First-principles data

rev-vdW-DF2//r²SCAN+rVV10 run on Ge(100)-(2×1), with one H on each dimer atom, etch step (*Ge)2(*GeH)GeF + HF(g) → (*Ge)2GeF2 + *GeH2 (HF breaking the Ge-Ge dimer bond), 1.28 nm² cell (remark: r2SCAN+rVV10 missed its lab check on barriers) finished: E_act (adsorbed reactants → TS) = 1.34 eV
r²SCAN+rVV10 run on α-cristobalite SiO2(101) slab terminated with Cl at an areal density of 4.9 nm⁻², etch step (*O)3SiCl + HF(g) + HF(g) → (*O)2SiClF + *OH + HF(g) (HF breaking the Si-O back bond, with a second HF as the proton's relay), 1.63 nm² surface cell (remark: this method missed its lab check on barriers) finished: E_act (adsorbed reactants → TS) = 0.98 eV, relative TS energy (separated reactants = 0) = 0.30 eV, reverse barrier height (from an intermediate state) = 0.10 eV
rev-vdW-DF2//r²SCAN+rVV10 run on β-Si3N4(0001) functionalized with 6.0 NH2 and 6.0 NH per square nanometer, reaction N-GaMe2* + N2H4 → N-GaMe(NHNH2)* + CH4 (co-reactant's ligand exchange; following N-H* + GaMe3 → N-GaMe2* + CH4; the grafted Ga is bonded to one N and one NH2 of the surface), 1.50 nm² supercell (remark: r2SCAN+rVV10 missed its lab check on barriers) finished: E_act (adsorbed reactants → TS) = 1.46 eV, relative energy of the TS (separated reactants = 0) = 0.92 eV, reverse energy barrier starting from an intermediate = 1.97 eV
r²SCAN+rVV10 run on Si(111):OH (one OH bound to each first-layer Si), etch step (*Si)3Si(OH) + HCl(g) → (*Si)2SiCl(OH) + *SiH (HCl breaking the Si-Si back bond), 1.15 nm² surface cell (remark: this method missed its lab check on barriers; a higher saddle may lie on the way; a lower path may exist; the saddle covers only a later part of the step) finished: E_act (adsorbed reactants → TS) = 1.44 eV, relative TS energy (separated reactants = 0) = 0.87 eV